Computed values

ThZr6Ni7In3PbBi3 (space group R3), temperature: 900, bands: hse06, carriers: electrons, doping: 19 | phonons at Γ and the response to a field (r2SCAN+rVV10) | AMSET input static dielectric constant ε0: 28.2 | effective polar-optical-phonon (POP) energy: 28 meV
BaSn7S8 (space group Cm), temperature: 600, bands: hse06, carriers: holes, doping: 19 | phonons at Γ and the response to a field (r2SCAN) | AMSET input static dielectric constant ε0: 21.6 | effective polar-optical-phonon (POP) energy: 26 meV
gold monosulfide (AuS) (space group P2_1/c), temperature: 600, bands: hse06, carriers: holes, doping: 19 | phonons at Γ and the response to a field (r2SCAN+rVV10) | AMSET input static dielectric constant ε0: 16.7 | effective polar-optical-phonon (POP) energy: 14 meV
Cd3Se2S (space group Cc) | phonons at Γ and the response to a field (r2SCAN+rVV10) | AMSET input static dielectric constant ε0: 9.6 | effective polar-optical-phonon (POP) energy: 29 meV
HgSe4 (space group P3_121), temperature: 600, bands: hse06, carriers: electrons, doping: 19 | phonons at Γ and the response to a field (r2SCAN+rVV10) | AMSET input static dielectric constant ε0: 14.9 | effective polar-optical-phonon (POP) energy: 12 meV
CdSn12Te10S3 (space group R3), temperature: 300, bands: hse06, carriers: holes, doping: 19 | phonons at Γ and the response to a field (r2SCAN) | AMSET input static dielectric constant ε0: 90.3 | effective polar-optical-phonon (POP) energy: 16 meV
MgHg2S3 (space group Imm2) | phonons at Γ and the response to a field (r2SCAN+rVV10) | AMSET input static dielectric constant ε0: 14.0 | effective polar-optical-phonon (POP) energy: 24 meV
Se2S (space group C2) | phonons at Γ and the response to a field (r2SCAN) | AMSET input static dielectric constant ε0: 7.0 | effective polar-optical-phonon (POP) energy: 15 meV
CdI2-type nickel dioxide | phonons at Γ and the response to a field (r2SCAN+U+rVV10) | AMSET input static dielectric constant ε0: 12.8 | effective polar-optical-phonon (POP) energy: 86 meV
Te4S (space group C2), temperature: 300, bands: hse06, carriers: electrons, doping: 19 | phonons at Γ and the response to a field (r2SCAN+rVV10) | AMSET input static dielectric constant ε0: 29.0 | effective polar-optical-phonon (POP) energy: 13 meV
CdTe2 (space group Pbca), temperature: 600, bands: hse06, carriers: electrons, doping: 19 | phonons at Γ and the response to a field (r2SCAN+rVV10) | AMSET input static dielectric constant ε0: 20.4 | effective polar-optical-phonon (POP) energy: 14 meV
Cu2HgO2 (space group P4_12_12), temperature: 600, bands: hse06, carriers: holes, doping: 19 | phonons at Γ and the response to a field (r2SCAN+U) | AMSET input static dielectric constant ε0: 9.8 | effective polar-optical-phonon (POP) energy: 31 meV
calcium antimonide (Ca3Sb2) (space group Pnma), temperature: 900, bands: hse06, carriers: holes, doping: 19 | phonons at Γ and the response to a field (r2SCAN) | AMSET input static dielectric constant ε0: 16.9 | effective polar-optical-phonon (POP) energy: 23 meV
beta-zirconium diiodide, temperature: 900, bands: hse06, carriers: holes, doping: 19 | phonons at Γ and the response to a field (r2SCAN) | AMSET input static dielectric constant ε0: 13.4 | effective polar-optical-phonon (POP) energy: 20 meV
Se5S (space group P2/c), temperature: 600, bands: hse06, carriers: holes, doping: 19 | phonons at Γ and the response to a field (r2SCAN) | AMSET input static dielectric constant ε0: 7.0 | effective polar-optical-phonon (POP) energy: 13 meV
PbSn2GeTe4 (space group Cm) | phonons at Γ and the response to a field (r2SCAN+rVV10) | AMSET input static dielectric constant ε0: 136.7 | effective polar-optical-phonon (POP) energy: 15 meV
KNaAl2Sb8 (space group Pm) | phonons at Γ and the response to a field (r2SCAN+rVV10) | AMSET input static dielectric constant ε0: 22.9 | effective polar-optical-phonon (POP) energy: 9 meV
RbCu2VTe4 (space group Ama2), temperature: 300, bands: hse06, carriers: electrons, doping: 19 | phonons at Γ and the response to a field (r2SCAN) | AMSET input static dielectric constant ε0: 11.7 | effective polar-optical-phonon (POP) energy: 8 meV
cinnabar-type HgSe (space group P3221), temperature: 600, bands: hse06, carriers: electrons, doping: 19 | phonons at Γ and the response to a field (r2SCAN+rVV10) | AMSET input static dielectric constant ε0: 23.0 | effective polar-optical-phonon (POP) energy: 12 meV
CuAu3Ga2Al2Te8 (space group P-4), temperature: 600, bands: hse06, carriers: holes, doping: 19 | phonons at Γ and the response to a field (r2SCAN) | AMSET input static dielectric constant ε0: 15.2 | effective polar-optical-phonon (POP) energy: 14 meV
NaGaBiSb3 (space group Pnma), temperature: 600, bands: hse06, carriers: electrons, doping: 19 | phonons at Γ and the response to a field (r2SCAN+rVV10) | AMSET input static dielectric constant ε0: 20.1 | effective polar-optical-phonon (POP) energy: 14 meV
NaCl-type lanthanum phosphide, temperature: 900, bands: hse06, carriers: electrons, doping: 19 | phonons at Γ and the response to a field (r2SCAN) | AMSET input static dielectric constant ε0: 56.3 | effective polar-optical-phonon (POP) energy: 33 meV
Be2AsN3 (space group Imm2), temperature: 300, bands: hse06, carriers: holes, doping: 19 | phonons at Γ and the response to a field (r2SCAN) | AMSET input static dielectric constant ε0: 9.0 | effective polar-optical-phonon (POP) energy: 104 meV
Zn2AuInTe4 (space group I-42m), temperature: 600, bands: hse06, carriers: holes, doping: 19 | phonons at Γ and the response to a field (r2SCAN) | AMSET input static dielectric constant ε0: 13.7 | effective polar-optical-phonon (POP) energy: 18 meV